{"compound": "NbMoN2", "space_group": "P-3m1", "system": "fixed WMoN2 cell", "method": "DFT (r2SCAN)", "average DOS within approximately ±0.2 eV of the Fermi level [states/eV per atom]": 0.383, "mean Fermi velocity ⟨vF⟩ [10⁵ m/s]": 6.281}